Computed values

Formula & Symmetry & Case & Theory & Remark & Result \\
\hline
hydroxylated α-Al2O3(0001), with 15.3 bridging OH per nm² & - & band of the O-C stretch of CH3 bonded to O (the lower in wavenumber of 2 such; 2 modes per cell) at the reacting site after the step O-H* + Hf(OMe)4 → O-Hf(OMe)3* + MeOH, 1.4 nm² cell & PBEsol & not checked against measurements; the product may have lower forms & infrared intensity (per cell, field normal to the surface) 38 km/mol \\
dissociation of adsorbed AlHF into adsorbed AlF and H on Mo(110) & - & - & harmonic transition-state theory on r2SCAN+rVV10//rev-vdW-DF2 & the same calculation in rev-vdW-DF2 missed its lab check on barriers & log10 of the backward rate constant in s⁻¹ (300 °C, per site at unit coverages) 9.9 \\
4-atom ruthenium nucleus on the clean IrO$_{2}$(110) surface & - & most stable flat-lying geometry & r2SCAN+rVV10 & the thin slab distorts & shortest Ru-Ru distance within the cluster 2.20 Å; shortest distance to a surface O atom 2.04 Å; net Bader charge on the cluster 1.89 e; net Hirshfeld spin moment on the cluster 4.3 μB; adhesion energy against the free cluster frozen in this shape (positive if bound) 11.54 eV \\
polar orthorhombic (Pca21) ZrO$_{2}$ with Al on 6.25% of the cation sites and compensating vacancies on 1.56% of the O sites & - & (111) layer under equibiaxial strain of +2%, one Zr$_{30}$Al$_{2}$O$_{63}$ special quasi-random cell, domain-wall-free switching through Pbcm with oxygen displaced across the cation layers & PBEsol & not checked against measurements; the polar phase is strongly distorted & switching barrier 150.0 meV per formula unit; energy of the reversed state relative to the start, with the dopants left in place 13.9 meV per formula unit; spontaneous polarization (half the charge switched along c) 80.0 μC/cm² \\
an O vacancy in amorphous In-Zn oxide (In:Zn = 1:3) & - & 153-atom sample no. 7 & HSE06 + transition-state theory with r2SCAN prefactors & a learned potential made the glass; not checked against measurements; corrected for the glass's own relaxation & log10 of the defect's diffusivity in cm²/s (at 400 °C, Fermi level at the conduction band minimum, with trapping at charge 0) -11.1 \\
precursor complex for the gas-phase NbBr$_{5}$ + SiH$_{2}$ → Nb(SiH$_{2}$Br)Br$_{4}$ insertion & - & total electron spin 0 & ωB97X-D3(BJ) & - & Nb-Br distance (bond that the reaction breaks) 2.66 Å; Nb-Br Mayer bond order (bond that the reaction breaks) 0.66; Nb-Si distance (bond that the reaction forms) 3.18 Å; Nb-Si Mayer bond order (bond that the reaction forms) 0.30; Si-Br distance (bond that the reaction forms) 2.41 Å; Si-Br Mayer bond order (bond that the reaction forms) 0.72 \\
non-crystalline InGaZnO$_{4}$ & - & Zn atom (bonded to 4 O; 3.95 Å from the defect) at interstitial H (charge -1; as a hydroxyl; nearest metals Zn at 2.2 Å, Zn at 2.4 Å, In at 2.8 Å, Ga at 2.9 Å and Zn at 3.1 Å) & r²SCAN & such values missed their lab check; a learned potential made the glass; metals trap two of the electrons, and in HSE06 such forms are almost never as stable as charge +1; includes a lasting rearrangement of the glass & quadrupole coupling C_Q of ⁶⁷Zn 30.9 MHz; field-gradient asymmetry η 0.52 \\
amorphous SiO2 with 4.1 OH per nm² & - & reaction O-H* + Ti(NMe2)4 → O-Ti(NMe2)3* + HNMe2 (Ti(NMe2)4 = tetrakis(dimethylamido)titanium) at a full inhibitor layer of bis(dimethylamino)dimethylsilane (bound by SiMe2(NMe2)2 + H* → SiC4H12N* + C2H7N; 2.1 per nm²), less one molecule per cell,, 1.45 nm² cell, gas at 10 Pa & transition-state theory on rev-vdW-DF2//r2SCAN+rVV10 & not checked against measurements; one patch of a glass that a learned potential made; the reference layer relaxed to a lower form; the slab has a lower form; with estimated vibrations & Arrhenius activation energy of the reaction from the adsorbed state (250 °C) 0.05 eV; log10 of the rate constant of the reaction from the adsorbed state in s⁻¹ (250 °C) 11.3; log10 of the reverse rate constant in s⁻¹ (250 °C) 8.7; log10 of the reaction probability per collision (250 °C) -2.4 \\
TaC & Fm$\bar{3}$m, cubic & Zn$_{\mathrm{i}}$ diffusion & r²SCAN & - & Bader charge of Zn (in the lowest state) 0.45 e; magnetic moment of Zn (in the lowest state) 0.0 μB; relaxation volume (in the lowest state) 17.9 Å³; shortest Zn-C distance (in the lowest state) 1.97 Å; shortest Zn-Ta distance (in the lowest state) 2.32 Å \\
aqueous oxidation of the Ge-Ge bond of GeH(SiH3)2-GeH3 (a cluster model of SiGe) by HO2⁻ & - & etchant conc. 1 M, 3 added explicit waters, alternate to the lowest path located, single-step oxidation mechanism & r2SCAN-D4/SMD//B3LYP-D4 & this method missed its lab check; ωB97M-V's barriers for Ge and SiGe are far above those from measured etch rates & Gibbs energy barrier at 25 °C (largest rise from the reactants or any minimum reached first) 78.7 kJ/mol \\
bilayer HfS$_{2}$ stacked AbC AcB with one layer rotated in plane by 180° & - & ε$_{xx}$ = ε$_{yy}$ = +2%, atomic planes listed from the bottom, A/B/C for anions and a/b/c for cations & rev-vdW-DF2 with spin-orbit coupling & not checked against measurements & mean electrostatic potential at the upper layer's atoms minus the lower's 19.7 mV \\
amorphous indium gallium zinc oxide with an atomic ratio of In:Ga:Zn = 1:3:6 & - & O atom (bonded to 1 In, 1 Ga and 1 Zn; to 1 In, 1 Ga and 2 Zn without the defect; 3.60 Å from the defect) at an O vacancy (charge +2; the missing O was bonded to 1 Ga and 3 Zn; nearest metals Zn at 2.2 Å, Ga at 2.5 Å, Zn at 2.6 Å, Zn at 2.7 Å and Zn at 3.4 Å) & HSE06 on r2SCAN geometries & such values missed their lab check; a learned potential made the glass & quadrupole coupling C_Q of ¹⁷O 4.81 MHz \\
6-atom Ag nanocluster on the CH$_{3}$-capped Si(111) surface, one CH$_{3}$ per top Si atom & - & energetically best mounded or standing shape & r2SCAN+rVV10 & may include a change of the surface itself & shortest Ag-Ag distance within the cluster 2.66 Å; shortest distance to a surface H atom 2.52 Å; net Bader charge on the cluster 0.06 e; net Hirshfeld spin moment on the cluster 0.0 μB; adhesion energy against the free cluster frozen in this shape (positive if bound) 1.01 eV \\
gaseous Ga(allyl)2 & - & name: bis(allyl)gallium & ωB97M-V//ωB97X-D3(BJ) & - & C 2p share of the orbital emptied by vertical ionization 35 %; Ga 4p share of the orbital emptied by vertical ionization 35 %; Ga 4s share of the orbital emptied by vertical ionization 20 %; share of the orbital emptied by vertical ionization that lies outside the free atoms' occupied shells 6 %; root-mean-square radius of the orbital emptied by vertical ionization 2.2 Å \\
an isolated pair of neutral O and Rh atoms & - & lowest electronic state found, classical scattering by the repulsive part of the potential, by centre-of-mass energy & scalar-relativistic ωB97M-V & not checked against measurements & momentum-transfer cross section (at 100 eV) 2.51 Å²; momentum-transfer cross section (at 300 eV) 1.56 Å²; momentum-transfer cross section (at 1000 eV) 0.816 Å²; momentum-transfer cross section (at 3000 eV) 0.373 Å² \\
gas-phase reaction SiH3(NEt2) + HF → SiH2F(NEt2) + H2 & - & - & CCSD(T)//PBE0-D3(BJ) & not checked against measurements; the barrier from the reactants' complex may be much higher & activation enthalpy at 298 K (one step, from separated reactants) 105.0 kJ/mol \\
Si-terminated PtSi(011) slab (axes b < a < c) carrying adsorbed SiO & - & - & optB88-vdW//rev-vdW-DF2 & the same calculation in rev-vdW-DF2 missed its lab check & adsorption energy (negative if bound) -2.55 eV; formation energy (against H2O(g), SiH4(g) and H2(g)) -1.32 eV \\
CoCl$_{2}$···N$_{2}$H$_{4}$ precursor complex on the gas-phase protolysis pathway to Co(NH$_{2}$NH)Cl + HCl & - & multiplicity = 4 & ωB97X-D3(BJ) & - & Co-Cl distance (bond that the reaction breaks) 2.17 Å; Co-Cl Mayer bond order (bond that the reaction breaks) 0.93; H-N distance (bond that the reaction breaks) 1.02 Å; H-N Mayer bond order (bond that the reaction breaks) 0.97; Co-N distance (bond that the reaction forms) 2.09 Å; Co-N Mayer bond order (bond that the reaction forms) 0.45 \\
gaseous As(CF3) & - & name: (trifluoromethyl)arsenic & PBE0-D3(BJ)//ωB97X-D3(BJ) & the singlet is spin-contaminated, so the true gap is probably about twice this & electronic energy of the singlet relative to the triplet 0.35 eV \\
substitutional V on the W site in freestanding monolayer 2H-WTe$_{2}$ & - & - & r2SCAN+rVV10+SOC & a carrier spreads over the cell; such values missed their lab check & transition level above valence band (0/-1) 0.32 eV; transition level below conduction band (0/-1) 0.53 eV; transition level relative to the vacuum level (0/-1) -4.27 eV \\
anatase TiO2 with 1 Hf for Ti in 16 formula units & - & stress-free, space group P-4m2 & r2SCAN+rVV10 & not checked against measurements & calculated band gap 2.56 eV \\
reactant complex of the gas-phase protolysis Nb((CH3)3CN)(N(CH3)2)3 + HCOOH → Nb((CH3)3CN)(N(CH3)2)2(HCOO) + HN(CH3)2 & - & total electron spin 0 & ωB97X-D3(BJ) & - & Nb-N distance (bond that the reaction breaks) 2.08 Å; Nb-N Mayer bond order (bond that the reaction breaks) 0.63; H-O distance (bond that the reaction breaks) 1.05 Å; H-O Mayer bond order (bond that the reaction breaks) 0.78; Nb-O distance (bond that the reaction forms) 3.89 Å; Nb-O Mayer bond order (bond that the reaction forms) 0.05 \\
fluorinated m-HfO$_{2}$($\bar{1}$11), F areal density 18.3 × 10¹⁴ cm⁻² & - & ligand transfer F* + Al(CH3)3 → CH3* + AlF(CH3)2, which hands CH3 to a top Hf atom (originally bonded to 5 F and 3 O), simulation cell with a 1.31 nm² cross-section parallel to the surface & r2SCAN+rVV10 & the starting site has a lower form; the surface is metastable, as it has a lower form & zero-point correction to the activation barrier (from the adsorbed state) 0.04 eV; zero-point correction to the transition-state energy (relative to the separated reactants) 0.09 eV; zero-point correction to the adsorption energy before reaction 0.04 eV; zero-point correction to the reaction energy (from the separated reactants to the separated products) 0.02 eV \\
the reaction ring-C6* → chain-C6* on Co/Si-terminated CoSi(100) & - & chain-C6: a chain of bare carbon atoms, ring-C6: a ring of bare carbon atoms & r2SCAN+rVV10//rev-vdW-DF2 & not checked against measurements; the surface itself rearranges; the slab's lower magnetic state isn't used & reaction energy (each species adsorbed separately) -0.99 eV \\